We ran r²SCAN+D3(BJ) on ZrTiSe4 (P2/m, monoclinic) (remark: without LO-TO splitting) and found that its highest-frequency Γ mode without LO–TO splitting is 289 cm-1.